Simulation summary

ωB97M-V/C-PCM//B3LYP-D4 predicts that cleavage of the Ge-Ge linkage in the Ge cluster model GeH2(OH)-GeH3 by aqueous HF together with H3O⁺ (3 additional explicit water molecules, 1 M preassociated etchant, direct pathway without adduct formation) (remark: this method missed its lab check; the change with temperature is unreliable; ωB97M-V's barriers for Ge and SiGe are far above those from measured etch rates) has a base-10 logarithm of the per-bond Eyring rate in s⁻¹ at 80 °C and a pre-associated etchant concentration of 1 mol L⁻¹ of -14.9.
LC-ωPBE-D3(BJ)/SMD//B3LYP-D4 gives the hydrolysis of the Ge-H bond of Ge(GeH3)3-H (a cluster model of germanium) by water assisted by H3PO4 in aqueous solution (reactants plus 3 explicit H2O, etchant conc. 1 M, direct non-adduct route) (remark: this method missed its lab check; the change with temperature is unreliable; ωB97M-V's barriers for Ge and SiGe are far above those from measured etch rates) a base-10 logarithm of the per-bond Eyring rate in s⁻¹ at 80 °C and an etchant concentration of 1 mol L⁻¹ of -12.0 and a base-10 logarithm of the per-bond Eyring rate in s⁻¹ at 160 °C and an etchant concentration of 1 mol L⁻¹ of -9.3.
ωB97M-V/SMD//B3LYP-D4 predicts that the aqueous cleavage of the Si-N bond of SiH3-NHSiH3 (a cluster model of hydrogen-rich nitride or polysilazane) by F⁻ (3 extra explicit H2O, [etchant] = 1 M, associative pathway) (remark: this method missed its lab check; the change with temperature is unreliable; rough, as its top isn't a saddle; ωB97M-V's Si-N barriers are far below those from measured etch rates) has a base-10 logarithm of the per-bond Eyring rate in s⁻¹ at 80 °C and an etchant concentration of 1 mol L⁻¹ of -0.1.
LC-ωPBE-D3(BJ)/SMD//B3LYP-D4 gives the aqueous cleavage of the In-P bond of In(OH)2(H2O)-PH2 (a cluster model of InP) by HF (2 further explicit waters, etchant at 1 mol/L, a path on which the metal first binds the new group) (remark: this method missed its lab check; the change with temperature is unreliable; the metal has fewer neighbors than in many solids, so may react far more easily than its film; the metal may hold too few waters; ωB97M-V's barriers on metals are below measured ones) a base-10 logarithm of the per-bond Eyring rate in s⁻¹ at 80 °C and an etchant concentration of 1 mol L⁻¹ of 1.0.